Calculations on Ga12CuLa4 (Im-3m) with r2SCAN yield a bulk modulus K of 71 GPa.
Calculations on BiInPd4 (C2/m) with r2SCAN yield a stiffness matrix element C46 of -8.8 GPa.
Calculations on Co4YCaP4 (P4/mmm) with r2SCAN (remark: metallic, and in good metals electrons carry most of the heat) yield a ratio of bulk to shear moduli (K/G) of 1.28, a longitudinal speed of sound of 6.74 km s⁻¹, a shear wave velocity of 4.17 km s⁻¹, an average acoustic velocity of 4.60 km s⁻¹, a Debye temp. of 570 K and a minimum lattice thermal conductivity κ_min of 1.5 W m⁻¹ K⁻¹.
With r2SCAN, we obtain for Y3Ni6Al2 (Im-3m) (remark: metallic, and in good metals electrons carry most of the heat) an electronic thermal conductivity LσT at 300 K (Wiedemann–Franz) of 12 W m⁻¹ K⁻¹, a ratio of bulk to shear moduli (K/G) of 1.94, a longitudinal speed of sound of 5.39 km s⁻¹, a shear wave velocity of 2.98 km s⁻¹, an average acoustic velocity of 3.32 km s⁻¹, a Debye temp. of 393 K and a minimum lattice thermal conductivity κ_min of 1.0 W m⁻¹ K⁻¹.